DFT results

Q: What does harmonic transition-state theory on rev-vdW-DF2 give for the surface step Ru(acac)3* → Ru(acac)2* + acac* on a slab of Ru(10$\bar{1}$5) carrying 4.1 preadsorbed CH$_3$ per nm² (1.69 nm² cell, acac: acetylacetonate) (remark: this method missed its lab check on clean surfaces' barriers; any barrier to entering the layer is left out; may be too fast, as any rise to the separated fragments isn't counted)?
A: The log₁₀ of the reaction probability per gas-surface collision at 300 °C, without blocking by the layer is 0.0.